When a Fe2CoNi(11-20) slab (R3m, #160) (4.9-Å-thick slab) is calculated with r²SCAN+rVV10 (remark: doubtful: it includes the strain energy of another functional's geometry), the surface energy is 2.64 J/m².
We ran DFT (PBEsol) on a neutral vacancy on the nitrogen sublattice in InGa4NAs4 (R3m, #160) (40 atoms per supercell, pure elements as reference) and found that its formation energy is 0.88 eV.
When a gadolinium atom occupying an yttrium lattice site in MgY2Ag5 (I4/mmm, #139) (1 out of 8) is calculated with DFT (PBEsol), the substitution energy is 0.12 eV.
We ran WC on a CrIr(1 0 1) slab (P4/mmm, #123) (10.7-Å-thick slab) (remark: doubtful: it includes the strain energy of another functional's geometry) and found that its surface energy is 2.75 J/m².
When a neutral N vacancy (next to 3 Al and 1 In) in InAl3N4 (Amm2) (32-atom cell, from the pure elements) is calculated with DFT (PBEsol), the formation energy is 3.93 eV.
We ran DFT (PBEsol) on Ca4CuAg3Co2O4S4 (C222, #21) (remark: doubtful) and found that its largest spin moment on one atom is 1.683 μB.
When a neutral Ga vacancy (3-fold site) in Sr5Ga9 (C2/m) (42-atom cell, Sr-rich) is calculated with r²SCAN-L (remark: doubtful: it includes the strain energy of another functional's geometry), the formation energy is 1.04 eV.
When Au5InGe (P4/mmm) is calculated with r²SCAN+SOC, the density of states within about 0.4 eV of the Fermi level is 0.314 states/eV per atom.
We ran HSE06 hybrid DFT on a Sc4RhInGa2(10-10) slab (R-3m, #166) (5.5-Å-thick slab) (remark: doubtful: it includes the strain energy of another functional's geometry) and found that its surface energy is 1.32 J/m².
When a (100) film of CaZn2Al2 (about 8 Å thick, with Ga for the outermost Al) is calculated with DFT (PBEsol), the computed band gap is 0.00 eV.
When La3Pt3InSn2 (Amm2, #38) is calculated with HSE06 hybrid DFT, the density of states within about 0.4 eV of the Fermi level is 0.314 states/eV per atom.
When Ca3Y3AsP2S3 (Cm, #8) is calculated with r2SCAN meta-GGA (remark: doubtful), the electron effective mass is 0.32 electron masses.
When a gallium atom occupying a silicon lattice site (site 5 of 5) in W3Si5C8 (Cm, #8) (1 out of 10) is calculated with r²SCAN+SOC, the density of states within about 0.4 eV of the Fermi level is 0.183 states/eV per atom.
When CuRhCo12Pd2 (Imm2, #44) is calculated with PET-OMat-S (machine-learned potential), the formation energy is 0.05 eV per atom.
We ran HSE06 hybrid DFT on a LiVSi2O6 pyroxene(0 0 1) slab (7.4-Å-thick slab) and found that its largest spin moment on one atom is 1.805 μB.
We ran DFT-LDA on a HfZrTi2N4(1 1 0) slab (P4mm, #99) (6.6-Å-thick slab) (remark: doubtful: it includes the strain energy of another functional's geometry) and found that its surface energy is 1.79 J/m².
When KZnSb (P63/mmc, #194) is calculated with PET-OMat-S (machine-learned potential), the formation energy is -0.39 eV per atom.
We ran r2SCAN meta-GGA on an iodine atom occupying a selenium lattice site in Cu3PSe4 (P-43m, #215) (1 out of 16) and found that its lattice constant a is 5.525 Å, its mean distance from the doped site to its 4 nearest neighbours is 2.747 Å and its change in volume per atom is 2.764 %.
We ran r2SCAN meta-GGA on monoclinic FeNbO4 (P2/c) and found that its largest spin moment on one atom is 4.127 μB.
We ran DFT-LDA on MoIr3Co2 (P-1) and found that its magnetic moment is 0.23 μB per atom.
We ran SCAN on a neutral vacancy on the arsenic sublattice (site 1 of 3) in GaAl5PAs5 (R3, #146) (supercell size: 24 atoms) and found that its computed gap between filled and empty levels is 0.000 eV.
We ran HSE06 hybrid DFT on a BaPtZn3(1 1 0) slab (Cmc21, #36) (8.1-Å-thick slab) (remark: doubtful) and found that its density of states within about 0.2 eV of the Fermi level is 0.243 states/eV per atom.
When a neutral vacancy on the sulfur sublattice in Cd2Hg2SSe3 (P3m1, #156) (32 atoms per supercell, pure elements as reference) is calculated with DFT (PBEsol), the formation energy is 1.68 eV.
When Ti2AlC MAX phase is calculated with vdW-DF3-opt1, the density of states within about 0.4 eV of the Fermi level is 0.402 states/eV per atom.